Simulation summary

Formula, System, Functional, Remark, Result
ferroelectric o-phase (Pca21) Hf0.5Zr0.5O2 (001) layer between two grounded Ti-terminated TiN (111) contacts, "8 cation planes thick, ordered alloy, rock-salt TiN strained to fit the film, abrupt single-domain model, polarization counted from cubic fluorite, polarized from bottom to top, with one O vacancy between cation planes 1 and 2 from the bottom, on a site that is fourfold in the bulk, one per 79 Å², neutral cell", r2SCAN+rVV10, not checked against measurements; the film became distorted at an interface, "uncorrected energy cost of creating a vacancy, taking O2 at 0 K as the reference state 6.37 eV; electrons transferred from defect to bottom-electrode atoms (Bader) 0.06; Bader electron transfer from the defect to the top electrode atoms -0.01"
ferroelectric Pca2_1 Hf0.5Zr0.5O2(001) film sandwiched between Mo(110) electrodes under short-circuit conditions, "8 cation planes thick, ordered alloy, bcc Mo strained to fit the film, abrupt single-domain model, polarization counted from cubic fluorite, polarized from bottom to top, with one O vacancy between cation planes 2 and 3 from the bottom, on a site that is threefold in the bulk, one per 79 Å², neutral cell", PBEsol with a finer k-mesh on r2SCAN+rVV10 geometries, not checked against measurements, "uncorrected energy cost of creating a vacancy, taking O2 at 0 K as the reference state 6.00 eV"
polar Pca2_1 Hf0.5Zr0.5O2(001) slab between two RhAl(110) electrodes held at the same potential, "8 cation planes thick, ordered alloy, CsCl-type RhAl strained to fit the film, abrupt single-domain model, polarization counted from cubic fluorite, polarized from bottom to top, with one O vacancy in the outermost layer at the top interface, one per 79 Å², neutral cell", r2SCAN+rVV10, not checked against measurements, "uncorrected energy cost of creating a vacancy, taking O2 at 0 K as the reference state 4.28 eV; electrons transferred from defect to bottom-electrode atoms (Bader) 0.01; Bader electron transfer from the defect to the top electrode atoms 0.84"
a shorted capacitor of polar (Pca21) Hf0.5Zr0.5O2 (111) between Ru(0001) electrodes, "6 cation planes thick, ordered alloy, hcp Ru strained to fit the film, abrupt single-domain model, polarization counted from cubic fluorite, polarized from bottom to top, with one O vacancy just under cation plane 3 from the bottom (by its place in the cubic fluorite), on a site that is threefold in the bulk, one per 45 Å², neutral cell", PBEsol on r2SCAN+rVV10 geometries, not checked against measurements; includes a change in the film far from the defect, "uncorrected energy cost of creating a vacancy, taking O2 at 0 K as the reference state 5.98 eV"